{"compound": "non-defective Si-O bond near the SiO2-on-Si0.5Ge0.5(001) interface (Si0.5Ge0.5 strained to Si)", "system": "0.6 Å into the Si0.5Ge0.5 from interface 1, total charge 0, reaction: Si-O + H2O → Si-OH + H-O", "method": "RPBE", "remark": "one path at one site in one model; not checked against measurements", "ΔEIS vs. neutral site + H2O(g) [eV]": 0.73, "saddle-point energy relative to the neutral site and H2O at infinite separation [eV]": 2.24, "ΔEFS vs. neutral site + H2O(g) [eV]": 1.75}